compound; space group; method; calculated smallest direct gap [eV]
monoclinic K2PbCl4; C2/m; HSE06; 4.500